## CoPtBr6 (R-3)
vdW-DF-cx results
magnetic moment per atom: 0.38 μB per atom

## KLa2NbO6 (C2/m), (001)-plane biaxial strain: +1%
DFT-PBEsol results
remark: without LO-TO splitting
ω_max(Γ): 782 cm⁻¹

## BWO (Aea2), under uniaxial strain of -2.25% in the [010] direction, other dimensions fixed
GW (G₀W₀@HSE06) results
computed lowest direct bandgap: 3.646 eV

## AlSb2O4Br (P4/mmm)
DFT-r2SCAN results
E_f: -1.71 eV atom⁻¹

## Ba2CdB2O6 (C2/m), +1% uniaxial deformation along [010]
DFT-HSE06 results
computed VBM–CBM gap: 5.07 eV

## WTlOBr4 (C2/m)
DFT-r2SCAN results
remark: doubtful: it includes the strain energy of another functional's geometry
E_f: -1.14 eV atom⁻¹

## MnFeZn4 (P4/mmm)
SevenNet-l3i5 (machine-learned potential) results
remark: without LO-TO splitting
ω_max(Γ): 260 cm⁻¹

## ordered In0.5Ga0.5O (P3m1)
rVV10 results
remark: without LO-TO splitting
ω_max(Γ): 460 cm⁻¹

## caesium sulphide (Fm-3m)
GAM results
computed VBM–CBM gap: 1.56 eV

## Ba2CdO3 (C2/c)
DFT-PBEsol results
polycrystalline transverse sound velocity: 2.094 km s⁻¹
θ_D^el: 262.8 K

## ordered CdS0.4Se0.2Te0.4 (R3m)
PET-OMat-S (machine-learned potential) results
elastic modulus C44: 13.28 GPa
VRH Poisson's ratio: 0.341
polycrystalline P-wave velocity: 3.458 km s⁻¹
polycrystalline transverse sound velocity: 1.699 km s⁻¹
θ_D^el: 181.3 K

## Ag2SnPbBr6 (Cm), (001)-plane biaxial strain: -1%
DFT-PBEsol results
atomic volume: 34.6 Å³ per atom

## wurtzite aluminium antimonide
DD-r2SCANH results
computed lowest direct bandgap: 1.736 eV
measured: AlSb (F-43m): smallest direct gap = 2.2 eV (Gamma-point gap)

## Cu4Zn2Al (I4/mmm)
DFT-r2SCAN results
atomic volume: 13.6 Å³ per atom

## Mg2TiCd (P4/mmm)
DFT-HSE06 results
remark: not the ground state
computed VBM–CBM gap: 0.00 eV

## ordered BiSbSTe1.5Se0.5 (Cm)
rVV10 results
E_f: -0.26 eV atom⁻¹